Computed values

crystal; symmetry; system; theory; remark; result
Au2AgPdIn2; C2; -; MACE-MPA-0 (machine-learned potential); doubtful: the cells may differ in a second way, such as a distortion that only some of them made, so their differences needn't come from the stated change; ΔEf -0.19 eV/atom
Cu2ZnPbO4; C2/m; -; PBEsol; -; "electronic density of states near the Fermi level (within about 0.2 eV) 0.409 states/eV per atom; polycrystalline shear modulus in the Voigt-Reuss-Hill approximation 31.06 GPa; VRH-averaged elastic modulus E 85.41 GPa; ν (Hill average) 0.375; aggregate compressional wave velocity VP 4.636 km/s; S-wave velocity of the polycrystalline material 2.072 km/s"
TiNb4; Fmmm; -; SOGGA; -; average volume per atom 17.1 Å3/atom
Sr3Ga4; Immm; -; PBEsol; -; ΔEf -0.46 eV/atom
Ag3PS4; P-43m; -; BLYP; -; "ν (Hill average) 0.371; aggregate compressional wave velocity VP 3.670 km/s; S-wave velocity of the polycrystalline material 1.660 km/s; Debye temperature derived from elastic moduli 191.8 K"
SnCdHg3S5; R3m; -; HSE06; without LO-TO splitting; highest optical phonon frequency at Γ 280 cm-1
CuAlSe2; P42/m; (001) plane strained biaxially by +0.75%; SOGGA; -; "E(ε) − E(0) 0.207 meV atom⁻¹; average in-plane normal stress (+ tensile, − compressive) 0.264 GPa"
NaCa2AgBr6; R3; -; PET-OMat-S (machine-learned potential); -; ΔEf -1.73 eV/atom